Simulation summary

* monoclinic Ca8ZnAl2 [C2/m]: DFT (r2SCAN) 3d-projected electron count per Zn site in the occupied bands 10, Zn 3d-band center vs. E_F (occupied states) -6.94 eV, 3p-projected electron count per Al site in the occupied bands 3.8, Al 3p-band center vs. E_F (occupied states) -1.04 eV
* tetragonal Ba5Sn2Sb [I4/mcm]: DFT (r2SCAN) 5s-projected electron count per Sb site in the occupied bands 1.8, barycentre of the filled part of the Sb 5s band referenced to the valence band edge E_v -8.60 eV, 5p-projected electron count per Sb site in the occupied bands 4.9, barycentre of the filled part of the Sb 5p band referenced to the valence band edge E_v -1.82 eV
* orthorhombic Sr2LaWN4 [Pmn21]: DFT (r2SCAN) 2p-projected electron count per N site in the occupied bands 4.2, barycentre of the filled part of the N 2p band referenced to the valence band edge E_v -4.00 eV
* monoclinic KPbFeOF6 [P21/m]: r²SCAN+U 3p-projected electron count per K site in the occupied bands 6.0, barycentre of the filled part of the K 3p band referenced to the valence band edge E_v -10.54 eV, 6s-projected electron count per Pb site in the occupied bands 1.9, barycentre of the filled part of the Pb 6s band referenced to the valence band edge E_v -4.35 eV, 6p-projected electron count per Pb site in the occupied bands 0.6, barycentre of the filled part of the Pb 6p band referenced to the valence band edge E_v -3.48 eV
* monoclinic K2Cu2NpS4 [C2/m]: DFT (r2SCAN) 3p-projected electron count per K site in the occupied bands 6.0, barycentre of the filled part of the K 3p band referenced to the valence band edge E_v -14.45 eV, 3d-projected electron count per Cu site in the occupied bands 9.7, barycentre of the filled part of the Cu 3d band referenced to the valence band edge E_v -2.19 eV, 6d-projected electron count per Np site in the occupied bands 2.4, 5f-projected electron count per Np site in the occupied bands 4.0
* K3NpPu3S8 [R-3m]: r²SCAN+rVV10 5f-projected electron count per Pu site in the occupied bands 5.3, barycentre of the filled part of the Pu 5f band referenced to the valence band edge E_v -0.71 eV, 3p-projected electron count per S site in the occupied bands 4.6, barycentre of the filled part of the S 3p band referenced to the valence band edge E_v -2.85 eV
* tetragonal Cs2US2Cl2 [I4/mmm]: r²SCAN+rVV10 5p-projected electron count per Cs site in the occupied bands 6.0, barycentre of the filled part of the Cs 5p band referenced to the valence band edge E_v -8.53 eV, 6d-projected electron count per U site in the occupied bands 2.3, 5f-projected electron count per U site in the occupied bands 2.9, barycentre of the filled part of the U 5f band referenced to the valence band edge E_v -0.75 eV, 3p-projected electron count per S site in the occupied bands 4.6
* orthorhombic CoRh4Ga3 [Pmmm]: DFT (r2SCAN) 4p-projected electron count per Ga site in the occupied bands 2.1, Ga 4p-band center vs. E_F (occupied states) -4.42 eV
* hexagonal CeAuSn [P63/mmc]: DFT (r2SCAN) 5d-projected electron count per Ce site in the occupied bands 2.0, Ce 5d-band center vs. E_F (occupied states) -2.64 eV, 4f-projected electron count per Ce site in the occupied bands 1.2, Ce 4f-band center vs. E_F (occupied states) -0.71 eV, 5d-projected electron count per Au site in the occupied bands 9.6, Au 5d-band center vs. E_F (occupied states) -5.15 eV
* cubic Li6Ce4F19 [I23]: r²SCAN+U 4f-projected electron count per Ce site in the occupied bands 1.0, Ce 4f-band center vs. E_F (occupied states) -0.77 eV
* K2CoTe3O12 [R-3m]: DFT (r2SCAN) 5p-projected electron count per Te site in the occupied bands 1.3, barycentre of the filled part of the Te 5p band referenced to the valence band edge E_v -6.40 eV, 2p-projected electron count per O site in the occupied bands 5.0, barycentre of the filled part of the O 2p band referenced to the valence band edge E_v -3.16 eV
* monoclinic Ni3Pd4Cu [C2/m]: DFT (r2SCAN) 3d-projected electron count per Ni site in the occupied bands 8.7, Ni 3d-band center vs. E_F (occupied states) -2.10 eV, 4d-projected electron count per Pd site in the occupied bands 9.4, Pd 4d-band center vs. E_F (occupied states) -3.10 eV, 3d-projected electron count per Cu site in the occupied bands 9.8, Cu 3d-band center vs. E_F (occupied states) -2.35 eV
* orthorhombic Co3Pt5 [Cmmm]: DFT (r2SCAN) 3d-projected electron count per Co site in the occupied bands 7.6, Co 3d-band center vs. E_F (occupied states) -2.73 eV, 5d-projected electron count per Pt site in the occupied bands 9.0, Pt 5d-band center vs. E_F (occupied states) -3.63 eV
* tetragonal PuNF [P4/nmm]: DFT (r2SCAN) 2p-projected electron count per F site in the occupied bands 5.5, barycentre of the filled part of the F 2p band referenced to the valence band edge E_v -6.12 eV
* tetragonal HfRuRhSn [I-4m2]: DFT (r2SCAN) 5d-projected electron count per Hf site in the occupied bands 2.9, Hf 5d-band center vs. E_F (occupied states) -3.28 eV, 4d-projected electron count per Ru site in the occupied bands 7.5, Ru 4d-band center vs. E_F (occupied states) -2.51 eV, 4d-projected electron count per Rh site in the occupied bands 8.4, Rh 4d-band center vs. E_F (occupied states) -3.21 eV
* triclinic BiCu2F6 [P-1]: r²SCAN+U 6s-projected electron count per Bi site in the occupied bands 1.9, barycentre of the filled part of the Bi 6s band referenced to the valence band edge E_v -9.63 eV, 6p-projected electron count per Bi site in the occupied bands 0.9, barycentre of the filled part of the Bi 6p band referenced to the valence band edge E_v -6.69 eV, 3d-projected electron count per Cu site in the occupied bands 9.5, barycentre of the filled part of the Cu 3d band referenced to the valence band edge E_v -2.57 eV
* tetragonal NaSr2AmTi4O12 [P-42m]: DFT (r2SCAN) 2p-projected electron count per O site in the occupied bands 5.0, barycentre of the filled part of the O 2p band referenced to the valence band edge E_v -3.39 eV
* triclinic Ag2RhV2Se6 [P-1]: DFT (r2SCAN) 4d-projected electron count per Ag site in the occupied bands 9.8, barycentre of the filled part of the Ag 4d band referenced to the valence band edge E_v -3.95 eV, 4d-projected electron count per Rh site in the occupied bands 7.9, barycentre of the filled part of the Rh 4d band referenced to the valence band edge E_v -2.86 eV, 3d-projected electron count per V site in the occupied bands 3.7, barycentre of the filled part of the V 3d band referenced to the valence band edge E_v -1.98 eV
* monoclinic SrLaPd [C2/m]: DFT (r2SCAN) 5d-projected electron count per La site in the occupied bands 2.2, La 5d-band center vs. E_F (occupied states) -1.55 eV, 4f-projected electron count per La site in the occupied bands 0.1, La 4f-band center vs. E_F (occupied states) -2.12 eV, 4d-projected electron count per Pd site in the occupied bands 9.4, Pd 4d-band center vs. E_F (occupied states) -3.22 eV
* orthorhombic URuSi [Pnma]: DFT (r2SCAN) 3p-projected electron count per Si site in the occupied bands 2.5, Si 3p-band center vs. E_F (occupied states) -3.45 eV
* Ba3PS [P21/m]: r²SCAN+rVV10 5p-projected electron count per Ba site in the occupied bands 6.0, barycentre of the filled part of the Ba 5p band referenced to the valence band edge E_v -13.81 eV, 3p-projected electron count per P site in the occupied bands 5.0, barycentre of the filled part of the P 3p band referenced to the valence band edge E_v -1.33 eV, 3p-projected electron count per S site in the occupied bands 5.4, barycentre of the filled part of the S 3p band referenced to the valence band edge E_v -3.20 eV
* tetragonal Fr2CoCl5 [I4mm]: r²SCAN+U+rVV10 3d-projected electron count per Co site in the occupied bands 7.2, barycentre of the filled part of the Co 3d band referenced to the valence band edge E_v -3.34 eV, 3p-projected electron count per Cl site in the occupied bands 5.6, barycentre of the filled part of the Cl 3p band referenced to the valence band edge E_v -1.56 eV
* Ba5P3 [P63/mcm]: r²SCAN+rVV10 5p-projected electron count per Ba site in the occupied bands 6.0, barycentre of the filled part of the Ba 5p band referenced to the valence band edge E_v -13.85 eV, 3p-projected electron count per P site in the occupied bands 4.9, barycentre of the filled part of the P 3p band referenced to the valence band edge E_v -1.63 eV
* rhombohedral K3Ce3US8 [R-3m]: r²SCAN+rVV10 5f-projected electron count per U site in the occupied bands 2.8, barycentre of the filled part of the U 5f band referenced to the valence band edge E_v -1.24 eV, 3p-projected electron count per S site in the occupied bands 4.7, barycentre of the filled part of the S 3p band referenced to the valence band edge E_v -3.09 eV
* orthorhombic Ba4NBr3 [Pmn21]: r²SCAN+rVV10 5p-projected electron count per Ba site in the occupied bands 5.9, barycentre of the filled part of the Ba 5p band referenced to the valence band edge E_v -14.15 eV, 2p-projected electron count per N site in the occupied bands 4.7, barycentre of the filled part of the N 2p band referenced to the valence band edge E_v -1.89 eV, 4p-projected electron count per Br site in the occupied bands 5.7, barycentre of the filled part of the Br 4p band referenced to the valence band edge E_v -5.09 eV
* Ba6Au2Ga [Fmmm]: r²SCAN+rVV10 4p-projected electron count per Ga site in the occupied bands 3.3, Ga 4p-band center vs. E_F (occupied states) -0.85 eV
* Sr4PSe2 [Cmcm]: r²SCAN+rVV10 3p-projected electron count per P site in the occupied bands 4.9, barycentre of the filled part of the P 3p band referenced to the valence band edge E_v -1.98 eV, 4p-projected electron count per Se site in the occupied bands 5.4, barycentre of the filled part of the Se 4p band referenced to the valence band edge E_v -3.70 eV
* orthorhombic LuNpON [Pmma]: DFT (r2SCAN) 5f-projected electron count per Np site in the occupied bands 4.1, Np 5f-band center vs. E_F (occupied states) -0.71 eV, 2p-projected electron count per O site in the occupied bands 4.8, O 2p-band center vs. E_F (occupied states) -5.89 eV, 2p-projected electron count per N site in the occupied bands 4.0, N 2p-band center vs. E_F (occupied states) -3.75 eV
* orthorhombic CePu2H8 [Immm]: DFT (r2SCAN) 5d-projected electron count per Ce site in the occupied bands 1.8, Ce 5d-band center vs. E_F (occupied states) -4.57 eV, 4f-projected electron count per Ce site in the occupied bands 1.2, Ce 4f-band center vs. E_F (occupied states) -0.65 eV, 6d-projected electron count per Pu site in the occupied bands 2.0, Pu 6d-band center vs. E_F (occupied states) -4.74 eV
* tetragonal Ra3Yb2O5Te [P4/mmm]: DFT (r2SCAN) 5s-projected electron count per Te site in the occupied bands 1.8, barycentre of the filled part of the Te 5s band referenced to the valence band edge E_v -9.42 eV, 5p-projected electron count per Te site in the occupied bands 5.3, barycentre of the filled part of the Te 5p band referenced to the valence band edge E_v -1.02 eV
* Sr5BiAs2 [I4/mcm]: r²SCAN+rVV10 6s-projected electron count per Bi site in the occupied bands 1.8, barycentre of the filled part of the Bi 6s band referenced to the valence band edge E_v -10.32 eV, 6p-projected electron count per Bi site in the occupied bands 4.9, barycentre of the filled part of the Bi 6p band referenced to the valence band edge E_v -1.76 eV, 4s-projected electron count per As site in the occupied bands 1.8, barycentre of the filled part of the As 4s band referenced to the valence band edge E_v -9.92 eV
* Mn3SiS2F6 [C2]: r²SCAN+U 3d-projected electron count per Mn site in the occupied bands 5.2, barycentre of the filled part of the Mn 3d band referenced to the valence band edge E_v -3.08 eV, 3p-projected electron count per Si site in the occupied bands 0.6, barycentre of the filled part of the Si 3p band referenced to the valence band edge E_v -7.68 eV, 3p-projected electron count per S site in the occupied bands 5.2, barycentre of the filled part of the S 3p band referenced to the valence band edge E_v -1.94 eV